Calculated properties

1. Ta2SrPb3O9 [P-3m1]: HSEsol computed minimum vertical band gap 3.777 eV
2. Nb4Li4SO7 [Cm]: HSE06 computed minimum vertical band gap 2.288 eV
3. ordered Cd0.5Hg0.25Zn0.25Te [Cm]: HSE06 computed minimum vertical band gap 1.130 eV
4. GaScRbF7 [Amm2], uniaxial [001] strain of +1.2%: r2SCAN computed minimum vertical band gap 5.725 eV
5. NbRb3SeTe3 [R3m]: HSE06 computed minimum vertical band gap 1.962 eV, m_h* (harmonic average over directions) 0.898 mₑ
6. InSiS3 [P-31m], uniaxial [1-100] strain of +3%: HSE06+D3 computed minimum vertical band gap 2.882 eV, strain energy 6.251 meV per atom, σ (uniaxial, tension positive) 2.951 GPa
7. LiCa2AgCl6 [R3]: N12 computed minimum vertical band gap 4.102 eV
8. CoI3 [C2/m], uniaxial [010] strain of +1.6%: SCAN0 computed minimum vertical band gap 2.649 eV